Within HSE06-D3(BJ)//r²SCAN+rVV10 with a CCSD(T) cluster correction, the etch step (*Si)2(*SiCl)Si• + Br2(g) → (*Si)2(*SiCl)SiBr + Br(g) (the dangling bond taking Br from Br2) on (2×1) Si(100) with Cl on every dimer atom, one each (1.18 nm² cell) (remark: not checked against measurements; without the halogen atom's spin-orbit coupling) is found to have a reaction energy (from the separated reactants to the separated products) of -1.57 eV and a reaction energy (from the separated reactants to the adsorbed products, before desorption) of -1.71 eV.